orthorhombic Ti<sub>3</sub>MoN<sub>2</sub> (Imm2, #44), (100)-oriented surface, thickness t = 6.3 Å / PBEsol / D(E) averaged from about 0.2 eV below to about 0.2 eV above E<sub>F</sub>: 0.777 states/eV per atom
fcc cobalt, (001)-oriented surface, thickness t = 13.8 Å / PBEsol / D(E) averaged from about 0.2 eV below to about 0.2 eV above E<sub>F</sub>: 1.158 states/eV per atom / spin polarization around the Fermi energy: -73.88 % / maximum local spin moment: 1.849 μ_B